Computed values

With r2SCAN, we obtain for Cd replacing In (CdIn) (site 3 of 3) in GaIn₆P₇ (Imm2, no. 44) (substitution level 1/12) a lattice constant a of 4.113 Å, a unit cell dimension b of 28.97 Å, a lattice parameter c of 5.842 Å, an average bond length at the dopant site (4 nearest neighbors) of 2.555 Å and a lattice volume change on a per-atom basis of -0.211 %.

Calculations on Se replacing As (SeAs) in enargite Cu₃AsS₄ (substitution level 1/4) with r2SCAN yield a lattice constant a of 7.407 Å, a unit cell dimension b of 6.416 Å, a lattice parameter c of 6.161 Å, an average bond length at the dopant site (4 nearest neighbors) of 2.431 Å and a lattice volume change on a per-atom basis of 1.132 %.

With PBEsol, we obtain for Ga replacing Ca (GaCa) in monocalcium aluminate (P2₁/m, no. 11) (substitution level 1/4) a lattice constant a of 5.587 Å, a unit cell dimension b of 3.753 Å, a lattice parameter c of 7.044 Å, an average bond length at the dopant site (7 nearest neighbors) of 2.477 Å and a lattice volume change on a per-atom basis of 0.310 %.

Calculations on Mn2Pd6Sn (P-1) with PBEsol yield a lattice constant a of 4.670 Å, a unit cell dimension b of 4.858 Å and a lattice parameter c of 6.273 Å.

With r2SCAN, we obtain for Si replacing Al (SiAl) (site 2 of 5) in ordered In₀.₃₇₅Al₀.₆₂₅P₀.₁₂₅As₀.₈₇₅ (Cm, no. 8) (substitution level 1/15) a lattice constant a of 7.128 Å, a unit cell dimension b of 4.112 Å, a lattice parameter c of 26.97 Å, an average bond length at the dopant site (4 nearest neighbors) of 2.447 Å and a lattice volume change on a per-atom basis of 0.229 %.

Calculations on Zn₃AuMg₄ (R-3m, no. 166) with r2SCAN yield a lattice constant a of 4.612 Å and a lattice parameter c of 22.56 Å.

With r2SCAN, we obtain for Cu₃SbTe₄ (I-42m, no. 121) a lattice constant a of 6.078 Å, a lattice parameter c of 12.09 Å, a ρ of 6.122 g/cm^3, a mean NN distance of 2.596 Å and a shortest nearest-neighbor distance of 2.560 Å.

Calculations on SnNiY (P-62m, no. 189) with r2SCAN yield a lattice constant a of 7.252 Å, a lattice parameter c of 3.918 Å, a ρ of 7.434 g/cm^3, a mean NN distance of 2.790 Å and a shortest nearest-neighbor distance of 2.698 Å.

With r2SCAN, we obtain for Zr replacing Sr (ZrSr) in perovskite strontium ferrate(IV) (dopant: Zr, 12.5%) a lattice constant a of 3.836 Å and a lattice volume change on a per-atom basis of 0.738 %.

With r2SCAN, we obtain for Ca replacing Y (CaY) in YAP (yttrium orthoaluminate) (substitution level 1/8) a lattice constant a of 5.317 Å, a unit cell dimension b of 7.377 Å, a lattice parameter c of 5.190 Å, an average bond length at the dopant site (8 nearest neighbors) of 2.465 Å and a lattice volume change on a per-atom basis of 0.029 %.

With r2SCAN, we obtain for Hf substituting for La (site 1 of 2) in MgLa3In12 (P4/mmm) (1 in 6) a lattice constant a of 4.731 Å, a lattice parameter c of 18.37 Å, an average bond length at the dopant site (12 nearest neighbors) of 3.255 Å and a lattice volume change on a per-atom basis of -2.490 %.

Calculations on Ge substituting for As in B4P2AsSb (Cm) (1 in 4) with r2SCAN yield a lattice constant a of 11.20 Å, a unit cell dimension b of 3.351 Å, a lattice parameter c of 5.884 Å, an average bond length at the dopant site (4 nearest neighbors) of 2.102 Å and a lattice volume change on a per-atom basis of -0.121 %.